Crystal & Case & Theory & Remark & Result \\
\hline
a-InGaZnO₄ (low density, 5.24 g/cc) & In atom (neighbours O at 2.09, 2.10, 2.15, 2.28, 2.34 and 2.40 Å; nearest metal Zn at 3.17 Å; 2.78 Å from the defect) at interstitial H (charge +1; as a hydroxyl; nearest metals Zn at 2.5 Å, Zn at 2.5 Å, In at 2.8 Å, In at 2.8 Å and Ga at 2.9 Å) & HSE06 on r²SCAN geometries & such values missed their lab check, which had only other elements; a learned potential made the glass; includes a lasting rearrangement of the glass & C_Q(¹¹⁵In) -254 MHz; η_Q 0.87 \\
In-Ga-Zn oxide (amorphous, 2:1:1 metal atomic ratio) & In atom (bonded to 5 O at 2.07 to 2.25 Å), defect-free, quenched sample 4 & r²SCAN with semicore states & such values missed their lab check, which had only other elements; a learned potential made the glass & C_Q(¹¹⁵In) -150 MHz \\
In-Ga-Zn oxide (amorphous, 2:2:1 metal atomic ratio) & In atom (with a share of the trapped electrons; neighbours O at 2.11, 2.16 and 2.34 Å; nearest metal Ga at 2.65 Å; 2.75 Å from the defect) at interstitial H (charge -1; as a hydroxyl; nearest metals Ga at 2.3 Å, In at 2.5 Å, In at 2.7 Å, In at 2.9 Å and Zn at 3.2 Å) & r²SCAN & such values missed their lab check, which had only other elements; a learned potential made the glass; metals trap two of the electrons, and in HSE06 such forms are almost never as stable as charge +1; the sign means little, as η is near 1 & C_Q(¹¹⁵In) 333 MHz; η_Q 0.93 \\
amorphous In-Ga-Zn oxide (In:Ga:Zn = 3:1:1) & In atom (bonded to 6 O; to 5 O without the defect; 3.67 Å from the defect) at interstitial H (charge -1; as H on metal; nearest metals In at 1.8 Å, Ga at 1.9 Å, In at 2.8 Å, In at 3.0 Å and In at 3.2 Å) & HSE06 on r²SCAN geometries & such values missed their lab check, which had only other elements; a learned potential made the glass; usually not the lowest form at this charge & C_Q(¹¹⁵In) -228 MHz \\
In-Ga-Zn oxide (amorphous, 3:1:2 metal atomic ratio) & In atom (bonded to 5 O; to 4 O without the defect; 3.76 Å from the defect) at interstitial H (charge -1; as H on metal; nearest metals Ga at 1.6 Å, In at 2.2 Å, Zn at 3.2 Å, Zn at 3.3 Å and Zn at 3.3 Å) & HSE06 on r²SCAN geometries & such values missed their lab check, which had only other elements; a learned potential made the glass; usually not the lowest form at this charge & C_Q(¹¹⁵In) 256 MHz \\
amorphous ternary oxide containing indium and gallium in a mole ratio of 1 to 1 & In atom (bonded to 6 O at 2.02 to 2.44 Å), defect-free, quenched sample 2 & r²SCAN with semicore states & such values missed their lab check, which had only other elements; a learned potential made the glass & C_Q(¹¹⁵In) -243 MHz \\
In₂O₃ in the amorphous state & In atom (bonded to 6 O; 3.60 Å from the defect) at interstitial H (charge +1; as a hydroxyl; nearest metals In at 2.6 Å, In at 2.6 Å, In at 2.8 Å, In at 2.8 Å and In at 3.5 Å) & LAK on r²SCAN geometries & such values missed their lab check, which had only other elements; a learned potential made the glass; the sign means little, as η is near 1 & C_Q(¹¹⁵In) -155 MHz \\
amorphous ternary oxide containing indium and zinc in a mole ratio of 1 to 1 & In atom (bonded to 5 O; 2.73 Å from the defect) at interstitial H (charge -1; as a hydroxyl; nearest metals In at 2.6 Å, In at 2.6 Å, Zn at 2.7 Å, In at 2.7 Å and Zn at 2.7 Å) & LAK on r²SCAN geometries & such values missed their lab check, which had only other elements; a learned potential made the glass; the structure isn't a minimum in HSE06; it may ionize in a larger cell; metals trap two of the electrons, and in HSE06 such forms are almost never as stable as charge +1; includes a lasting rearrangement of the glass & C_Q(¹¹⁵In) 371 MHz \\
In-Ga-Zn oxide (amorphous, 4:2:3 metal atomic ratio) & In atom (bonded to 5 O at 2.06 to 2.20 Å), defect-free, quenched sample 1 & r²SCAN with semicore states & such values missed their lab check, which had only other elements; a learned potential made the glass & C_Q(¹¹⁵In) -225 MHz \\
In-Ga-Zn oxide (amorphous, 2:1:2 metal atomic ratio) & In atom (bonded to 5 O; 2.51 Å from the defect) at an O vacancy holding two H (charge +2; as one H on metal and a hydroxyl; the missing O was bonded to 2 In and 2 Zn; nearest metals In at 2.2 Å, In at 2.6 Å, Zn at 2.7 Å, Zn at 3.0 Å and In at 3.8 Å) & LAK on r²SCAN geometries & such values missed their lab check, which had only other elements; a learned potential made the glass; the structure isn't a minimum in HSE06 & C_Q(¹¹⁵In) 205 MHz \\
In-Ga-Zn oxide (amorphous, 3:2:1 metal atomic ratio) & In atom (bonded to 5 O and 1 H; to 5 O without the defect; 2.00 Å from the defect) at interstitial H (charge -1; as H on metal; nearest metals In at 1.9 Å, In at 2.0 Å, Ga at 2.8 Å, Ga at 3.0 Å and In at 3.5 Å) & r²SCAN & such values missed their lab check, which had only other elements; a learned potential made the glass; the structure isn't a minimum in HSE06; usually not the lowest form at this charge & C_Q(¹¹⁵In) -151 MHz; η_Q 0.13 \\
In-Ga-Zn oxide (amorphous, 4:1:1 metal atomic ratio) & In atom (bonded to 6 O at 2.09 to 2.32 Å), defect-free, quenched sample 2 & LAK on r²SCAN geometries & such values missed their lab check, which had only other elements; a learned potential made the glass; the sign means little, as η is near 1 & C_Q(¹¹⁵In) 258 MHz \\
amorphous ternary oxide containing indium and zinc in a mole ratio of 1 to 2 & In atom (bonded to 6 O; 3.66 Å from the defect) at an O vacancy holding one H (charge +1; as H on metal; the missing O was bonded to 2 In and 2 Zn; nearest metals Zn at 1.9 Å, In at 2.1 Å, In at 2.3 Å, Zn at 2.9 Å and Zn at 3.5 Å) & r²SCAN & such values missed their lab check, which had only other elements; a learned potential made the glass & C_Q(¹¹⁵In) 279 MHz; η_Q 0.43 \\
amorphous In-Ga-Zn oxide (In:Ga:Zn = 1:4:1) & In atom (bonded to 5 O; 3.41 Å from the defect) at an O vacancy (charge +2; the missing O was bonded to 2 In and 1 Ga; nearest metals Ga at 2.2 Å, In at 2.5 Å, In at 2.6 Å, Ga at 3.1 Å and In at 3.4 Å) & r²SCAN & such values missed their lab check, which had only other elements; a learned potential made the glass; the sign means little, as η is near 1 & C_Q(¹¹⁵In) -165 MHz; η_Q 0.90 \\
In-Ga-Zn oxide (amorphous, 1:2:1 metal atomic ratio) & In atom (with a share of the trapped electrons; neighbours O at 2.15, 2.15 and 2.15 Å; nearest metal Ga at 2.67 Å; 2.5 Å from the defect) at interstitial H (charge -1; as a hydroxyl; nearest metals Ga at 2.4 Å, In at 2.5 Å, Ga at 3.0 Å, In at 3.3 Å and Ga at 3.3 Å) & r²SCAN & such values missed their lab check, which had only other elements; a learned potential made the glass; metals trap two of the electrons, and in HSE06 such forms are almost never as stable as charge +1; includes a lasting rearrangement of the glass; the sign means little, as η is near 1 & C_Q(¹¹⁵In) -362 MHz; η_Q 0.94 \\
amorphous ternary oxide containing indium and gallium in a mole ratio of 3 to 1 & In atom (neighbours O at 2.05, 2.05, 2.08 and 2.08 Å; nearest metal In at 3.38 Å; 2.23 Å from the defect) at an O vacancy (charge +2; the missing O was bonded to 3 In and 1 Ga; nearest metals In at 2.2 Å, Ga at 2.3 Å, In at 2.3 Å, In at 2.8 Å and Ga at 3.1 Å) & LAK on r²SCAN geometries & such values missed their lab check, which had only other elements; a learned potential made the glass & C_Q(¹¹⁵In) 394 MHz; η_Q 0.21 \\
amorphous In-Ga-Zn oxide (In:Ga:Zn = 5:1:3) & In atom (bonded to 6 O at 2.10 to 2.30 Å), defect-free, quenched sample 3 & LAK on r²SCAN geometries & such values missed their lab check, which had only other elements; a learned potential made the glass & C_Q(¹¹⁵In) 205 MHz \\
amorphous In-Ga-Zn oxide (In:Ga:Zn = 2:1:3) & In atom (bonded to 5 O at 2.07 to 2.23 Å), defect-free, quenched sample 2 & LAK on r²SCAN geometries & such values missed their lab check, which had only other elements; a learned potential made the glass & C_Q(¹¹⁵In) 361 MHz \\
amorphous In-Ga-Zn oxide (In:Ga:Zn = 10:1:1) & In atom (bonded to 6 O at 2.09 to 2.30 Å), defect-free, quenched sample 3 & LAK on r²SCAN geometries & such values missed their lab check, which had only other elements; a learned potential made the glass & C_Q(¹¹⁵In) 184 MHz \\
amorphous In-Zn oxide (In:Zn = 1:3) & In atom (bonded to 6 O; 3.91 Å from the defect) at an O vacancy (charge +2; the missing O was bonded to 1 In and 4 Zn; nearest metals Zn at 2.0 Å, Zn at 2.0 Å, In at 2.3 Å, Zn at 2.8 Å and Zn at 2.9 Å) & r²SCAN & such values missed their lab check, which had only other elements; a learned potential made the glass & C_Q(¹¹⁵In) -90 MHz; η_Q 0.70 \\
amorphous In-Ga oxide (In:Ga = 2:1) & In atom (bonded to 6 O; 3.59 Å from the defect) at an O vacancy (charge 0; the missing O was bonded to 4 In; nearest metals In at 1.9 Å, In at 2.1 Å, In at 2.2 Å, In at 2.6 Å and In at 3.6 Å) & LAK on r²SCAN geometries & such values missed their lab check, which had only other elements; a learned potential made the glass; it may ionize in a larger cell & C_Q(¹¹⁵In) -132 MHz \\
amorphous ternary oxide containing indium and zinc in a mole ratio of 5 to 1 & In atom (bonded to 5 O at 2.05 to 2.23 Å) (the lower in coupling of 2 such), defect-free, quenched sample 2 & r²SCAN with semicore states & such values missed their lab check, which had only other elements; a learned potential made the glass & C_Q(¹¹⁵In) 194 MHz \\
amorphous In-Ga-Zn oxide (In:Ga:Zn = 1:1:2) & In atom (bonded to 6 O; 3.93 Å from the defect) at an O vacancy holding one H (charge +1; as H on metal; the missing O was bonded to 3 In and 1 Zn; nearest metals Zn at 1.9 Å, In at 2.2 Å, In at 2.3 Å, In at 2.7 Å and Zn at 3.6 Å) & r²SCAN & such values missed their lab check, which had only other elements; a learned potential made the glass; includes a lasting rearrangement of the glass & C_Q(¹¹⁵In) 192 MHz; η_Q 0.42 \\